one Cd atom on free-standing pristine monolayer 1H-WSe2 (at the transition state for passing through) was studied in r2SCAN+rVV10, where its perpendicular distance from the mid-plane of the sheet equals 0.87 angstrom, its Bader charge of Cd equals 0.47 e, its Hirshfeld spin moment of Cd equals 0.10 μB, its total spin magnetic moment equals 0 μB, its shortest Cd-Se distance equals 2.40 angstrom and its shortest Cd-W distance equals 2.61 angstrom.
one Au atom on free-standing monolayer h-BN with a single B vacancy whose 3 rim atoms are replaced by O (at the transition state for crossing the sheet) was studied in r2SCAN+rVV10, where its perpendicular distance from the mid-plane of the sheet equals 0.27 angstrom, its Bader charge of Au equals 0.00 e, its Hirshfeld spin moment of Au equals 0.39 μB, its total spin magnetic moment equals 1 μB, its shortest Au-B distance equals 1.96 angstrom and its shortest Au-O distance equals 2.19 angstrom.
lone Co atom on a substrate-free pristine 1T-HfSe2 single layer (at its most stable site) was studied in r2SCAN+rVV10, where its perpendicular distance from the mid-plane of the sheet equals 1.04 angstrom, its Bader charge of Co equals 0.10 e, its Hirshfeld spin moment of Co equals 1.22 μB, its total spin magnetic moment equals 1 μB, its shortest Co-Se distance equals 2.32 angstrom and its shortest Co-Hf distance equals 2.60 angstrom.
Within r2SCAN+rVV10, Ag adatom on free-standing 1L 1H-MoS2 with a MoS6 nanopore (one Mo and all six S bonded to it absent) (at its adsorption site) (remark: this method missed its lab check) is found to have a perpendicular distance from the mid-plane of the sheet of 0.00 angstrom.